Simulation summary

r2SCAN+rVV10 gives C₁₈H₁₆IS₈ in P1̄, triclinic a formation energy of 0.1 eV per atom.

DFT-r2SCAN gives ScPd₂Zn₁₀ in Fmmm, orthorhombic an electrons per atom (filled shells, Sc 3d) of 2.1, a band centre from the Fermi level (filled shells, Sc 3d) of -1.59 eV, an electrons per atom (filled shells, Pd 4d) of 9.5, a band centre from the Fermi level (filled shells, Pd 4d) of -3.44 eV, an electrons per atom (filled shells, Zn 3d) of 10 and a band centre from the Fermi level (filled shells, Zn 3d) of -7.59 eV.